Computed values

## W2Mo (Cmme), (110) surface, 3.8 Å film
LDA results
density of states within about 0.2 eV of the Fermi level: 1.082 states/eV per atom

## rhombohedral NaCrSe2 (#166)
PBEsol results
computed widest gap near the Fermi level: 0.738 eV
computed gap between filled and empty levels: 0.738 eV